Task: estimate the r2SCAN result for a Cl substitutional on P in GaP (neutral, Cl relaxed off the site) (remark: rough, as an atom is too loosely held to be harmonic).
Answer: Cl self-force constant along the softest principal axis 1.2 eV/Å², Cl self-force constant in the principal direction of intermediate stiffness 4.6 eV/Å² and largest eigenvalue of the on-site force-constant matrix of Cl 7.9 eV/Å²